Sr5Zn6 (Cmmm, No. 65) was studied in r2SCAN, where its elastic constant (C11) equals 50.2 GPa, its elastic constant (C12) equals 24.5 GPa, its elastic constant (C13) equals 23.2 GPa, its elastic constant (C22) equals 33.5 GPa, its elastic constant (C23) equals 22.0 GPa and its elastic constant (C33) equals 34.4 GPa.